Simulation summary

Task: estimate the HSE06 result for Sc2TiIn (P4/mmm).
Answer: bulk modulus 78 GPa

Task: estimate the PBEsol result for As2 La4 Te1 W1 (P2/m, monoclinic).
Answer: bulk modulus 66 GPa

Q: What does PET-OMat-S (machine-learned potential) give for N4 Pd1 Pt1 Y4 (Cmmm, orthorhombic)?
A: The bulk modulus is 145 GPa.

Q: What does r²SCAN give for K1 O6 Pb1 Ta2 (Fm-3m, cubic)?
A: The bulk modulus is 209 GPa.

Q: What does PET-OMat-S (machine-learned potential) give for Cu1 Si2 V5 (P-4m2, tetragonal)?
A: The bulk modulus is 168 GPa.

Q: What does PET-OMat-S (machine-learned potential) give for B2 C1 Er1 (Pmma, orthorhombic)?
A: The bulk modulus is 165 GPa.

In the lab, Sn1 Te1 (cubic, Fm-3m) shows a bulk modulus of 44.7 GPa (single crystal, 150 K, from single-crystal elastic constants).
Q: What does PBEsol give for Sn1 Te1 (P6<sub>3</sub>/mmc, hexagonal)?
A: The bulk modulus is 43 GPa.

Task: estimate the PET-OMat-S (machine-learned potential) result for Mn2Cu3Al (P4mm).
Answer: bulk modulus 111 GPa